Computed values

When the initial uptake of dichlorobis(cyclopentadienyl)hafnium after the inhibitor bis(dimethylamino)dimethylsilane (100 Pa; a full layer wherever it stays) on clean (111) surface of copper in comparison with amorphous SiO₂ bearing 4.1 OH per square nanometer (precursor pressure of 10 Pa) is calculated with transition-state theory on optB88-vdW//r²SCAN+rVV10 (no better than guessing on published processes) (remark: r2SCAN+rVV10 missed its lab check on sticking probabilities; first steps on ideal surfaces, not a film's selectivity; one patch of a glass that a learned potential made; the limits are for a further step that takes 1 s or no time; the reference surface relaxed to a lower form; the slab has a lower form; this approach missed its lab check on selectivity; uptake on Cu(111) may be too high; uptake on SiO2 may be too high), the minimum log10 ratio of the uptake rate on Cu(111) to that on SiO₂ at 150 °C is 6.1, the minimum log10 ratio of the uptake rate on Cu(111) to that on SiO₂ at 250 °C is 3.0, the minimum log10 ratio of the uptake rate on Cu(111) to that on SiO₂ at 350 °C is 2.7, the upper estimate of log10 of the uptake rate on Cu(111) relative to SiO₂ at 150 °C is 13.3, the upper estimate of log10 of the uptake rate on Cu(111) relative to SiO₂ at 250 °C is 11.1 and the upper estimate of log10 of the uptake rate on Cu(111) relative to SiO₂ at 350 °C is 9.7.